compound  symmetry  functional  energy of formation [eV per atom]
Ti5Mn7  #164  r2SCAN meta-GGA  -0.10
ScInSe3  #36  r2SCAN+rVV10  -1.26
CrZn5  #65  r2SCAN meta-GGA  -0.01
Sc3Ga5O12  #230  r2SCANh  -2.73
Y2Sc3Rh2  #15  r2SCAN meta-GGA  -0.61
InVO4  Cmcm  r2SCAN+rVV10  -2.31
Hf2Nb2C3  #12  r2SCAN meta-GGA  -0.86
CaAl2P2  #194  r2SCAN+rVV10  -0.89